Calculations on the recoil ejection of HfF2 from the surface of hydroxylated monoclinic HfO2(-111) surface (terminal OH 2.3 nm⁻², bridging OH 2.3 nm⁻²) after OH-to-F substitution of 3.1 nm⁻² (kick along the outward normal to the group HfF2 as a whole with ligands that it shared with its neighbours, which has 5 Hf-O and 1 F-Hf bonds to the surface and whose Hf lies 1.85 Å below the highest atom, 1.31 nm² cell at 0 K, one trajectory after a recoil of 17.37 eV, the departing fragment being the kicked atoms with any ligands that hung on them, less any that have broken away) with r2SCAN molecular dynamics (remark: may be off, as the trajectory didn't conserve energy well) yield a force pulling the departing fragment back at t = 155.8 fs of 2.50 eV/Å, a force pulling the departing fragment back at t = 205.3 fs of 0.78 eV/Å and a force pulling the departing fragment back at t = 263.8 fs of 0.74 eV/Å.